First-principles data

| formula | case | method | remark | result |
|---|---|---|---|---|
| amorphous InGaZnO$_4$ with a low mass density of 5.24 g cm⁻³ | O atom (bonded to 2 In and 2 Zn; 3.32 Å from the defect) at interstitial H (charge +1; as a hydroxyl; nearest metals Zn at 2.5 Å, Zn at 2.5 Å, In at 2.8 Å, In at 2.8 Å and Ga at 2.9 Å) | r²SCAN | such values missed their lab check; a learned potential made the glass; includes a lasting rearrangement of the glass | quadrupole coupling C_Q of ¹⁷O 3.85 MHz; field-gradient asymmetry η 0.21 |
| amorphous form of Ga$_2$O$_3$ | O atom (bonded to 3 Ga; 2.49 Å from the defect) at an O vacancy holding one H (charge +1; as H on metal; the missing O was bonded to 3 Ga; nearest metals Ga at 1.8 Å, Ga at 1.8 Å, Ga at 2.6 Å, Ga at 3.1 Å and Ga at 3.4 Å) | LAK on r2SCAN geometries | such values missed their lab check; a learned potential made the glass | quadrupole coupling C_Q of ¹⁷O 5.24 MHz |